{"formula": "Ti3Nb2Mo", "sg": "C2/m", "case": "(40-1) surface", "xc": "DFT (r2SCAN)", "E_vac − EF [eV]": 3.6}
{"formula": "HfTcB₂", "sg": "Pnma, orthorhombic", "xc": "linear response in r²SCAN", "dimensionless e-ph coupling constant": 0.44}